First-principles data

Task: estimate the DFT (PBEsol) result for gallium-site aluminum (AlGa) (site 2 of 2) in Ga2GeIn2Te5 (space group Cm) (on 1 of 6 sublattice sites).
Answer: energy of substitution -0.2 eV

Task: estimate the PET-OMat-S (machine-learned potential) result for indium-site bismuth (BiIn) in zinc-blende InP (space group F-43m) (on 1 of 16 sublattice sites).
Answer: energy of substitution 1.6 eV

Task: estimate the DFT (PBEsol) result for barium-site lanthanum (LaBa) in Ba2Nb5O9 (space group P4/mmm) (on 1 of 4 sublattice sites).
Answer: energy of substitution 0.5 eV

Task: estimate the OFR2 result for molybdenum-site cadmium (CdMo) in Al5Mo (space group R-3c) (on 1 of 8 sublattice sites) (remark: doubtful: it includes the strain energy of another functional's geometry).
Answer: energy of substitution 3.4 eV

Q: What does r2SCAN+rVV10 give for Cl substituting for F (site 3 of 3) in Mg2AgF5 (space group Cmcm) (1 in 30) (remark: doubtful: it includes the strain energy of another functional's geometry)?
A: The energy of substitution is 2.5 eV.

Q: What does OFR2 give for scandium-site zirconium (ZrSc) (8-fold site) in GaSc3Zn2 (space group P-3m1) (on 1 of 18 sublattice sites) (remark: doubtful: it includes the strain energy of another functional's geometry)?
A: The energy of substitution is 0.2 eV.

Q: What does r2SCAN+D3(BJ) give for germanium-site silicon (SiGe) (site 1 of 2) in GeS2 (space group Fdd2) (on 1 of 12 sublattice sites) (remark: doubtful: it includes the strain energy of another functional's geometry)?
A: The energy of substitution is -1.0 eV.

Q: What does hybrid DFT (HSE06) give for arsenic-site germanium (GeAs) in AsP3Si2Zn2 (space group C2) (on 1 of 4 sublattice sites) (remark: doubtful: it includes the strain energy of another functional's geometry)?
A: The energy of substitution is 1.7 eV.